Computed values

| Formula | Symmetry | System | Method | Remark | Result |
|---|---|---|---|---|---|
| Al3CoPt2Hf3 | #189 | - | LDA | doubtful: it includes the strain energy of another functional's geometry | ΔHf -0.91 eV/atom |
| RuNbLiGe | #216 | - | r2SCAN | - | ΔHf -0.49 eV/atom |
| AuFe | #166 | - | GAM | doubtful | average electron speed at the Fermi level 3.801 10⁵ m/s |
| BiIn2Ni3 | #191 | P6/mmm chemical order, 33% hetero-pairs | r2SCAN | - | calculated bandgap energy 0.00 eV |
| Mo4V3 | #139 | -1.5% (110) biaxial strain | PBEsol | - | DOS within ~0.2 eV of EF 0.601 states/eV per atom; strain energy per atom 7.530 meV per atom; mean in-plane normal stress in the tension-positive convention -5.548 GPa |
| AlTi3 | #194 | +2.4% equibiaxial strain in (10-10), other strain components zero | SevenNet-0 (machine-learned potential) | - | strain energy per atom 13.03 meV per atom; mean in-plane normal stress in the tension-positive convention 4.959 GPa |
| Ga5H9 | #107 | under 2 GPa | TASK | - | strong-absorption onset (α = 10 μm⁻¹) 3.397 eV; 589 nm reflectivity 13.97 %; index of refraction n for 589 nm light 2.194; extinction coefficient κ (λ = 589 nm) 0.000; index of refraction n for 193 nm light 1.954; extinction coefficient κ (λ = 193 nm) 1.091 |
| NiMgC2 | #129 | - | HSE06 | - | ΔHf 0.24 eV/atom |
| Ga2CoHf | #63 | +1% (100) biaxial strain | r2SCAN+SOC | - | DOS within ~0.2 eV of EF 0.407 states/eV per atom |
| HfAgScSe4 | #74 | - | PBEsol0 | - | calculated lowest direct band-gap energy E_dir 1.717 eV |
| ordered Zr0.2Ti0.8S2 | #164 | - | rVV10 | without LO-TO splitting | highest-frequency Γ mode without LO–TO splitting 367 cm^-1 |
| V2Se3Te | R3m | on the lattice of Mo2Se3Te | rVV10 | - | net magnetic moment μ 0.31 μ_B/atom |